Simulation summary

compound, case, method, remark, "reaction energy relative to isolated adsorbed species, without coadsorbate interactions [eV]"
"hydrogen abstraction from NH3* by acac*, yielding NH2* and Hacac*, on Ru(10-15)", "Hacac: acetylacetone (enol), acac: acetylacetonate", r2SCAN+rVV10//rev-vdW-DF2, not checked against measurements, 0.02
dissociation of adsorbed CH3CH2OH into adsorbed CH3CHOH and H on CH2CHCHCH2-precovered Mo(110) (1.8 CH2CHCHCH2 per nm²), 1.12 nm² cell, optB88-vdW//rev-vdW-DF2, not checked against measurements, -0.35